First-principles data

When molybdenum on the silicon sublattice at the Si core of a vacancy-type Frank partial in silicon carbide (SiC) (P6₃mc) (4H polytype, b = 1/4[0001], line direction ⟨11-20⟩, fault plane (0001), lowest-energy core found, one defect every 12.3 Å along the line) is calculated with r2SCAN (remark: not checked against measurements), the charge transition level ε(+1/0) at the dislocation core, relative to the bulk VBM is 0.96 eV, the charge transition level ε(+2/+1) in the bulk, relative to the VBM is 0.33 eV and the charge transition level ε(+1/0) in the bulk, relative to the VBM is 0.88 eV.